Computed values

BiSiS3 [R-3, #148] | rev-vdW-DF2 | E_form -0.5 eV atom⁻¹
TiGeO4 [Pmn21, #31] | DFT (r2SCAN) | mass per unit volume 5.18 g/cm³ | E_coh per atom 5.88 eV atom⁻¹
CsNi27Ge9Te18 [P-6m2, #187] | r2SCAN+rVV10 | cell volume per atom 23 Å³ per atom
SrRuSi2 [Cmcm, #63], elements: metals | DFT (r2SCAN) | minimum anti-site pair energy 2.13 eV